Calculated properties

We ran optB88-vdW on zinc blende InAs and found that its energy relative to the wurtzite structure is -11.40 meV/atom.
When Ti3Hf2O10 (R-3m) (under 5 GPa) is calculated with PBE, the lattice constant a is 3.495 Å, the lattice constant c is 41.73 Å, the density is 7.454 g/cm³, the mean distance to the nearest neighbour is 2.064 Å, the shortest distance from Ti to its first shell of neighbours is 1.993 Å and the longest distance from Ti to its first shell of neighbours is 2.117 Å.